Calculated properties

Calculations on the band of the bend of SiH bonded to B and two Si (mixed with the wag of BH2 bonded to two Si; the lower in wavenumber of 2 such; one mode per cell) at the reacting site after the step BH3(g) + H* → BH2* + H2(g) (at a surface Si atom) on (2×1) phase of H-covered Si(001) (2.4 nm² surface cell) with rev-vdW-DF2 (remark: the product may have lower forms) yield a harmonic wavenumber of 543 cm-1.

With r2SCAN+rVV10, we obtain for the band of the bend of OH bonded to two Hf (mixed with the bend of CH bonded to two C; the higher in wavenumber of 2 such; one mode per cell) at the reacting site after the step OH* + aniline → NHPh* + H2O on hydroxylated (-111) face of monoclinic-phase HfO$_{2}$ with singly coordinated OH at 2.3 nm⁻² and bridging OH at 2.3 nm⁻² (1.3 nm² surface cell) (remark: such values missed their lab check in r2SCAN+rVV10; the product may have lower forms) a harmonic wavenumber of 892 cm-1.

With HSE06 at r2SCAN's lattice, we obtain for Si on C's site next to interstitial H in 4H-SiC (P63mc) (4H polytype, charge -1, Cs symmetry, local vibrational mode: the 2nd highest of 3) a harmonic wavenumber of 1470 cm-1.

With PBEsol, we obtain for the band of the antisymmetric N-H stretch of weakly hydrogen-bonded NH2 bonded to Si (3 modes per cell) at the reacting site after the step N-H* + SiMe3(NMe2) → N-SiMe2(NMe2)* + CH4 on β-Si$_{3}$N$_{4}$(0001) covered with NH$_{2}$ (6.0 nm⁻²) and NH (6.0 nm⁻²) (1.5 nm² surface cell) (remark: such values missed their lab check in r2SCAN+rVV10; the product may have lower forms) an intensity-weighted centroid of the harmonic frequencies of 3508 cm-1.

Calculations on gaseous CClBr2 (name: dibromochloromethyl radical) with ωB97X-D3(BJ) yield a harmonic vibrational wavenumber (mode 1 of 6, in increasing order) of 178 cm-1, a harmonic vibrational wavenumber (mode 2 of 6, in increasing order) of 215 cm-1, a harmonic vibrational wavenumber (mode 3 of 6, in increasing order) of 247 cm-1, a harmonic vibrational wavenumber (mode 4 of 6, in increasing order) of 384 cm-1, a harmonic vibrational wavenumber (mode 5 of 6, in increasing order) of 849 cm-1 and a harmonic vibrational wavenumber (mode 6 of 6, in increasing order) of 922 cm-1.

With rev-vdW-DF2, we obtain for the band of the umbrella of CH3 bonded to Si (2 modes per cell) at the reacting site after the step O-H* + SiMe3Cl → O-SiMe2Cl* + CH4 on low-cristobalite SiO$_{2}$(101) (single-silanol coverage: 4.9 nm⁻²) (1.6 nm² surface cell) (remark: such values missed their lab check in r2SCAN+rVV10; the product may have lower forms) an intensity-weighted centroid of the harmonic frequencies of 1251 cm-1.

With PBEsol, we obtain for the band of the O-H stretch of OH bonded to two Al (one mode per cell) at the reacting site after the step O-H* + O-MoF5* → (O)2MoF4* + HF (earlier: MoF6 binds at O-H and loses F as HF) on hydroxylated α-Al$_{2}$O$_{3}$(0001) (15.3 bridging OH/nm²) (1.4 nm² surface cell) (remark: such values missed their lab check in r2SCAN+rVV10; the product may have lower forms) a harmonic wavenumber of 3714 cm-1.

With RPBE, we obtain for a N–H defect pair (N$_{\mathrm{Ge}}$–H$_{\mathrm{i}}$) in diamond-cubic Ge (#227) (at the measured lattice, charge 0, C3v symmetry, local vibrational mode: the highest of 4, mainly a stretch of N-H) (remark: rough, as the stretch pulls hard on its neighbours) a harmonic frequency calculated in the 64-atom host supercell with one k-point of 2643 cm-1.

With rev-vdW-DF2, we obtain for the band of the bend of AsH bonded to Al and C (the higher in wavenumber of 2 such; one mode per cell) at the reacting site after the step AsH2C(CH3)3(g) → AsHC(CH3)3* + H* (at two bonded surface atoms (bare Al and bare As)) on clean AlAs(110) (1.4 nm² surface cell) (remark: the product may have lower forms) a harmonic wavenumber of 700 cm-1.

Calculations on a C–H defect pair (C$_{\mathrm{S}}$–H$_{\mathrm{i}}$) in molybdenite (MoS$_{2}$) (#194) (2H polytype, at the measured lattice, charge -1, C3v symmetry, local vibrational mode: the 4th highest of 5, 2-fold degenerate) with r²SCAN yield a harmonic wavenumber of 548 cm-1, a harmonic LVM frequency ω after D-for-H substitution at the defect of 503 cm-1 and an ω$_{harm}$ (¹²C → ¹³C at the defect's C) of 530 cm-1.

With r2SCAN+rVV10, we obtain for the band of the antisymmetric deformation of CH3 bonded to Si (6 modes per cell) at the reacting site after the step N-H* + SiMe3(NMe2) → N-SiMe3* + HNMe2 on (NH$_{2}$ + H)/AlN(10-10) at full coverage (one NH$_{2}$ atop each surface Al, one H atop each surface N) (0.9 nm² surface cell) (remark: the product may have lower forms) an intensity-weighted centroid of the harmonic frequencies of 1445 cm-1 and a ν̃_harm with H replaced by ²H of 1043 cm-1.

With ωB97X-D3(BJ), we obtain for gaseous IrBr2 (name: iridium dibromide) a harmonic vibrational wavenumber (mode 1 of 4, in increasing order) of 48 cm-1, a harmonic vibrational wavenumber (mode 2 of 4, in increasing order) of 48 cm-1, a harmonic vibrational wavenumber (mode 3 of 4, in increasing order) of 256 cm-1 and a harmonic vibrational wavenumber (mode 4 of 4, in increasing order) of 313 cm-1.

Calculations on gaseous AlH2I⁺ (doublet, cation of: dihydridoiodoaluminium) with ωB97X-D3(BJ) yield a harmonic vibrational wavenumber (mode 1 of 6, in increasing order) of 250 cm-1, a harmonic vibrational wavenumber (mode 2 of 6, in increasing order) of 285 cm-1, a harmonic vibrational wavenumber (mode 3 of 6, in increasing order) of 549 cm-1, a harmonic vibrational wavenumber (mode 4 of 6, in increasing order) of 658 cm-1, a harmonic vibrational wavenumber (mode 5 of 6, in increasing order) of 2040 cm-1 and a harmonic vibrational wavenumber (mode 6 of 6, in increasing order) of 2095 cm-1.

With PBEsol, we obtain for the band of the rock of CH2 bonded to C and S (mixed with the rock of CH3 bonded to C; one mode per cell) at the reacting site after the step EtSH → SEt* + H* (EtSH dissociates at a bond to H) on adsorbate-free Cu(111) (0.9 nm² surface cell) (remark: such values missed their lab check in r2SCAN+rVV10; the product may have lower forms) a harmonic wavenumber of 720 cm-1.

With ωB97X-D3(BJ), we obtain for gaseous SiI3⁻ (singlet, anion of: triiodosilyl radical) a harmonic vibrational wavenumber (mode 1 of 6, in increasing order) of 67 cm-1, a harmonic vibrational wavenumber (mode 2 of 6, in increasing order) of 67 cm-1, a harmonic vibrational wavenumber (mode 3 of 6, in increasing order) of 95 cm-1, a harmonic vibrational wavenumber (mode 4 of 6, in increasing order) of 303 cm-1, a harmonic vibrational wavenumber (mode 5 of 6, in increasing order) of 303 cm-1 and a harmonic vibrational wavenumber (mode 6 of 6, in increasing order) of 320 cm-1.

With r²SCAN, we obtain for P on In's site next to Si on In's site in zinc-blende InP (F-43m) (charge +1, Cs symmetry, local vibrational mode: the 7th highest of 10 found about its light atoms, in a phonon gap) (remark: its lab check passed, but had no case like this; the defect has a further local mode, which wasn't calculated; further local modes may be missing) a harmonic wavenumber of 215 cm-1 and a harmonic LVM frequency ω with ³⁰Si instead of ²⁸Si as the defect Si atom of 214 cm-1.

Calculations on a H–O defect pair (H$_{\mathrm{i}}$–O$_{\mathrm{i}}$) in cubic In$_{2}$O$_{3}$ (charge +1, C1 symmetry, local vibrational mode: the highest of 4, mainly a stretch of O-H) with RPBE at r2SCAN's lattice (remark: rough, as the stretch pulls hard on its neighbours) yield a harmonic frequency calculated in the 80-atom host supercell with one k-point of 2416 cm-1.

With HSE06 at r2SCAN's lattice, we obtain for O on N's site next to interstitial H in wurtzite GaN (P63mc) (charge 0, Cs symmetry, local vibrational mode: the 3rd highest of 4) a harmonic wavenumber of 1123 cm-1.

Calculations on the band of the antisymmetric Hf-N stretch of N bonded to two C and Hf (mixed with the rock of CH3 bonded to N; 2 modes per cell) at the reacting site after the step Si-H* + Hf(NMe2)4 → Si-Hf(NMe2)3* + HNMe2 on H-saturated Si$_{0.5}$Ge$_{0.5}$(100)-(2×1) with one H per dimerized surface atom (1.2 nm² surface cell) with rev-vdW-DF2 (remark: one random arrangement of the alloy; the product may have lower forms) yield an intensity-weighted centroid of the harmonic frequencies of 530 cm-1.

With r²SCAN, we obtain for a H–H defect pair (H$_{\mathrm{i}}$–H$_{\mathrm{i}}$) in ordered Hf$_{0.5}$Zr$_{0.5}$O$_{2}$ (#7) (polar orthorhombic phase, Hf and Zr in alternate (001) planes, charge 0, C1 symmetry, local vibrational mode: the 2nd highest of 4, a rattling of H2 mixed with its rotation, which is far from harmonic) a harmonic wavenumber of 1178 cm-1 and a harmonic frequency with both H atoms of the defect replaced by D of 850 cm-1.

With r²SCAN, we obtain for a native O interstitial (O$_{\mathrm{i}}$) in tetragonal rutile O$_{2}$Sn (charge +1, C1 but nearly C2 symmetry, local vibrational mode: the highest of 2, mainly a stretch of O-O) (remark: its lab check passed, but had no case like this) a harmonic wavenumber of 1145 cm-1, a harmonic vibrational frequency with ¹⁸O substituted for ¹⁶O at the defect O atom of 1113 cm-1 and a harmonic vibrational frequency with one ¹⁶O atom 1.33 Å from the defect's O replaced by ¹⁸O of 1113 cm-1.

Calculations on gaseous AsH3⁺ (doublet, cation of: arsine) with ωB97X-D3(BJ) yield a harmonic vibrational wavenumber (mode 1 of 6, in increasing order) of 722 cm-1, a harmonic vibrational wavenumber (mode 2 of 6, in increasing order) of 943 cm-1, a harmonic vibrational wavenumber (mode 3 of 6, in increasing order) of 943 cm-1, a harmonic vibrational wavenumber (mode 4 of 6, in increasing order) of 2340 cm-1, a harmonic vibrational wavenumber (mode 5 of 6, in increasing order) of 2397 cm-1 and a harmonic vibrational wavenumber (mode 6 of 6, in increasing order) of 2397 cm-1.